DFT-r2SCAN run on Zn2SnO4 (P4122) with 12.5% of the Sn sites occupied by Sb (1.5×10²¹ cm⁻³), periodically repeated neutral dopants, lattice constants fixed at the undoped r2SCAN values, no SOC (remark: not checked against measurements) finished: dopant scattering potential for electrons (rms matrix element times cell volume, between states 0.81 Å⁻¹ apart and 1.69 eV from the band edge) = 66 eV Å³